Relaxed structures from a DFT study of RuCp2 adsorbed on α-cristobalite SiO2(101) with 4.9 single silanols per nm²

They can include metastable forms and reference structures, such as a clean host or a free molecule. Learned potentials proposed many of the starting structures, and made any amorphous part.

A slab (C10H26O64RuSi32), relaxed in r2SCAN+rVV10 with the first 40 atoms held:
133
Lattice="12.8567 0 0 -2.0524 12.6918 0 0 0 29" pbc="T T F"
H 7.08 2.814 5
H 3.353 5.987 5
H -0.375 9.16 5
H 8.755 12.333 5
H 1.73 0.184 5.474
H 10.859 3.357 5.474
H 7.132 6.53 5.474
H 3.405 9.703 5.474
O 5.86 1.102 6.332
O 2.133 4.275 6.332
O 11.262 7.448 6.332
O 7.535 10.621 6.332
Si 6.589 2.542 6.355
Si 2.862 5.715 6.355
Si -0.866 8.888 6.355
Si 8.264 12.061 6.355
Si 2.254 0.294 6.843
O 9.267 0.518 6.773
Si 11.383 3.467 6.843
O 5.539 3.691 6.773
Si 7.656 6.64 6.843
O 1.812 6.864 6.773
Si 3.929 9.813 6.843
O 10.941 10.037 6.773
O 0 2.816 6.898
O 9.129 5.989 6.898
O 5.402 9.162 6.898
O 1.675 12.335 6.898
Si 5.232 0.017 7.345
O 2.383 1.84 7.29
Si 1.505 3.19 7.345
O 11.512 5.013 7.29
Si 10.634 6.363 7.345
O 7.785 8.186 7.29
Si 6.907 9.536 7.345
O 4.058 11.358 7.29
O 7.806 2.577 7.414
O 4.078 5.75 7.414
O 0.351 8.923 7.414
O 9.48 12.096 7.414
Si 10.777 11.242 7.838
Si 9.107 1.718 7.85
O 10.406 2.677 7.862
Si 5.376 4.891 7.855
O 6.68 5.846 7.864
Si 1.65 8.066 7.856
O 2.953 9.019 7.864
O -0.772 12.19 7.865
O 5.269 0.628 8.837
O 1.55 3.839 8.819
O 10.638 6.99 8.836
O 6.927 10.164 8.832
O 8.938 1.12 9.339
O 10.539 10.669 9.323
O 5.176 4.315 9.352
O 1.454 7.513 9.364
O 0.103 2.15 10.201
O 5.475 8.487 10.235
Si 4.634 0.385 10.297
Si 0.882 3.568 10.253
O 9.191 5.353 10.292
Si 9.992 6.758 10.297
Si 6.263 9.905 10.276
O 1.781 11.669 10.297
O 3.61 1.596 10.611
O -0.149 4.761 10.593
O 5.249 11.108 10.634
O 9.01 7.982 10.667
Si 11.073 10.878 10.828
Si 9.425 1.343 10.868
Si 5.666 4.502 10.886
Si 1.929 7.691 10.903
O -0.332 10.193 10.982
O 10.903 0.736 11.116
O 7.134 3.876 11.1
O 3.405 7.085 11.125
O 9.54 2.913 11.213
O -1.609 12.435 11.221
Si 12.45 1.113 11.343
O 5.781 6.067 11.274
O 2.02 9.244 11.347
O 5.793 0.406 11.42
O 2.034 3.574 11.389
Si 8.672 4.265 11.385
O 11.175 6.75 11.406
Si 4.955 7.447 11.369
O 7.41 9.896 11.414
Si 1.179 10.626 11.376
Si -0.37 5.871 11.749
O 8.381 0.569 11.821
Si 3.358 2.715 11.752
O 4.617 3.724 11.845
O 0.896 6.873 11.845
Si 8.778 9.129 11.792
O 10.024 10.157 11.816
Si 5.072 12.242 11.788
O -0.167 1.8 12.806
O 5.147 8.138 12.835
O 1.266 11.375 12.813
O 8.824 4.857 12.885
H -0.812 8.744 13.008
H 0.751 1.788 13.117
O 3.001 1.98 13.163
H -0.42 4.205 13.244
H 9.72 4.98 13.218
O -0.682 5.131 13.168
O 4.891 11.564 13.244
H 3.362 1.094 13.289
H 6.013 8.047 13.251
O 8.53 8.509 13.269
H 4.934 10.604 13.304
H 1.059 10.847 13.61
H 9.299 8.337 13.823
H 2.878 9.043 13.787
C -1.005 8.938 14.051
H -1.181 11.175 14.136
C -1.186 10.226 14.652
C 2.595 9.116 14.825
H -1.063 6.882 14.935
C -1.157 7.949 15.073
H 2.611 11.323 15.203
H 2.383 6.974 15.427
Ru 0.536 9.224 15.57
C 2.438 10.324 15.575
C 2.345 8.018 15.699
C -1.441 10.033 16.042
C 11.433 8.629 16.303
H -1.627 10.81 16.766
C 2.087 9.97 16.912
C 2.032 8.544 16.989
H 11.275 8.161 17.262
H 1.906 10.657 17.723
H 1.79 7.967 17.868

A slab (C10H26O64RuSi32), relaxed in r2SCAN+rVV10 with the first 40 atoms held:
133
Lattice="12.8567 0 0 -2.0524 12.6918 0 0 0 29" pbc="T T F"
H 7.08 2.814 5
H 3.353 5.987 5
H -0.375 9.16 5
H 8.755 12.333 5
H 1.73 0.184 5.474
H 10.859 3.357 5.474
H 7.132 6.53 5.474
H 3.405 9.703 5.474
O 5.86 1.102 6.332
O 2.133 4.275 6.332
O 11.262 7.448 6.332
O 7.535 10.621 6.332
Si 6.589 2.542 6.355
Si 2.862 5.715 6.355
Si -0.866 8.888 6.355
Si 8.264 12.061 6.355
Si 2.254 0.294 6.843
O 9.267 0.518 6.773
Si 11.383 3.467 6.843
O 5.539 3.691 6.773
Si 7.656 6.64 6.843
O 1.812 6.864 6.773
Si 3.929 9.813 6.843
O 10.941 10.037 6.773
O 0 2.816 6.898
O 9.129 5.989 6.898
O 5.402 9.162 6.898
O 1.675 12.335 6.898
Si 5.232 0.017 7.345
O 2.383 1.84 7.29
Si 1.505 3.19 7.345
O 11.512 5.013 7.29
Si 10.634 6.363 7.345
O 7.785 8.186 7.29
Si 6.907 9.536 7.345
O 4.058 11.358 7.29
O 7.806 2.577 7.414
O 4.078 5.75 7.414
O 0.351 8.923 7.414
O 9.48 12.096 7.414
Si 5.375 4.896 7.838
Si 9.105 1.72 7.856
O 10.408 2.673 7.865
O 6.682 5.844 7.865
Si 1.652 8.064 7.85
O 2.952 9.023 7.862
Si 10.778 11.236 7.855
O -0.775 12.191 7.864
O 5.236 0.643 8.836
O 1.525 3.817 8.832
O 10.671 6.975 8.836
O 6.951 10.185 8.819
O 5.137 4.322 9.322
O 1.483 7.466 9.339
O 8.908 1.168 9.365
O 10.578 10.662 9.352
O 0.073 2.141 10.236
O 5.504 8.497 10.202
Si 4.589 0.412 10.297
Si 0.861 3.558 10.277
O 9.237 5.321 10.294
Si 10.036 6.73 10.296
Si 6.284 9.914 10.254
O 1.737 11.699 10.292
O -0.153 4.762 10.634
O 9.011 7.94 10.61
O 5.254 11.108 10.596
O 3.607 1.636 10.666
Si 5.671 4.532 10.828
Si 9.382 1.347 10.904
Si 1.97 7.688 10.868
Si 11.068 10.848 10.887
O 7.123 3.847 10.982
O 10.858 0.739 11.124
O 3.448 7.081 11.116
O -0.321 10.222 11.1
O 5.846 6.089 11.22
O 2.085 9.259 11.214
Si 4.995 7.458 11.343
O -1.676 12.412 11.276
O 5.772 0.406 11.406
Si 12.408 1.101 11.37
O 9.475 2.899 11.351
O 2.007 3.549 11.415
Si 8.633 4.281 11.375
O 11.195 6.751 11.42
O 7.436 9.919 11.389
Si 1.218 10.611 11.385
O 8.349 0.529 11.846
Si 3.376 2.782 11.792
O 4.621 3.811 11.815
Si -0.331 5.895 11.787
O 0.925 6.915 11.821
Si 8.76 9.059 11.751
O 10.02 10.068 11.845
Si 5.031 12.219 11.751
O -0.26 1.792 12.836
O 8.719 5.034 12.81
O 5.236 8.143 12.807
O 1.369 11.203 12.885
H 6.652 2.403 13.013
H 6.154 8.133 13.116
O -0.511 5.216 13.243
O 8.403 8.323 13.162
H 4.982 10.557 13.25
H 2.264 11.329 13.218
O 4.719 11.482 13.171
H 0.605 1.702 13.253
O 3.131 2.162 13.269
H -0.472 4.257 13.301
H 8.76 7.434 13.283
H 8.508 4.511 13.61
H 3.901 1.998 13.825
H 10.332 2.679 13.832
C 6.449 2.607 14.052
H 6.262 4.843 14.115
C 6.256 3.899 14.639
C 10.038 2.783 14.864
H 6.388 0.559 14.956
C 6.291 1.626 15.083
H 10.056 4.999 15.18
H 9.817 0.659 15.528
Ru 7.972 2.914 15.584
C 9.876 4.012 15.578
C 9.778 1.71 15.768
C 5.987 3.718 16.029
C 6.008 2.317 16.303
H 5.791 4.502 16.743
C 9.51 3.697 16.921
C 9.452 2.275 17.039
H 5.842 1.858 17.265
H 9.322 4.408 17.71
H 9.201 1.724 17.932
